Compound & Case & Method & Valence band maximum below the vacuum level [eV] \\
\hline
scotlandite (lead sulphite) & (0 1 0) surface plane, 10.8 Å thick layer & DFT-PBE & 6.21 \\